Ag₅Fe₄ (I4/mmm) was studied in v2-sregTM, where its density of states within about 0.2 eV of the Fermi energy equals 0.458 states/eV per atom, its spin polarisation near the Fermi level equals -36.01 % and its maximum atom-resolved spin moment equals 2.726 μB.

Y2ZnAl3 (P3m1) was studied in HSE, where its density of states within about 0.2 eV of the Fermi energy equals 0.371 states/eV per atom.

Within GGA-PBEsol, CoCrNb (Imma) (pressure: 6 GPa) is found to have a density of states within about 0.2 eV of the Fermi energy of 1.326 states/eV per atom.

Within GGA-PBEsol, Ga₃MgSr (I-4m2) is found to have a density of states within about 0.2 eV of the Fermi energy of 0.265 states/eV per atom, a GH of 37.82 GPa, a Young's modulus (Voigt–Reuss–Hill average) of 90.77 GPa, a c11 of 87.04 GPa, a c12 of 35.94 GPa and a c13 of 26.07 GPa.

CuIn₂Pt₃ (P-3m1) was studied in HISS, where its density of states within about 0.2 eV of the Fermi energy equals 0.263 states/eV per atom.

Within BEEF-vdW, Fe₂Pt₅Co (I4/mmm) is found to have a density of states within about 0.2 eV of the Fermi energy of 0.788 states/eV per atom, a spin polarisation near the Fermi level of -40.55 % and a maximum atom-resolved spin moment of 3.165 μB.

Within WC, MnTi₃Co₄ (Im-3m) is found to have a density of states within about 0.2 eV of the Fermi energy of 0.827 states/eV per atom, a spin polarisation near the Fermi level of 27.93 % and a maximum atom-resolved spin moment of 3.076 μB.

ZrLu₂N₃ (P-3m1) (using the Y₂ZrN₃ cell parameters) was studied in BLYP, where its density of states within about 0.2 eV of the Fermi energy equals 0.197 states/eV per atom.

La₂Al (P4/mmm) was studied in r2SCAN+D3(BJ), where its density of states within about 0.2 eV of the Fermi energy equals 0.917 states/eV per atom.

Within r2SCAN-L, In₂Ru₂LaC (P4/mmm) is found to have a density of states within about 0.2 eV of the Fermi energy of 0.565 states/eV per atom.

Sc₃YC₂Se₂ (P3m1) (using the YSc₃C₂S₂ cell parameters) was studied in HSE, where its density of states within about 0.2 eV of the Fermi energy equals 0.029 states/eV per atom.

AuCo₄Sc (F-43m) was studied in PBEsol+SOC (remark: doubtful), where its density of states within about 0.2 eV of the Fermi energy equals 1.339 states/eV per atom.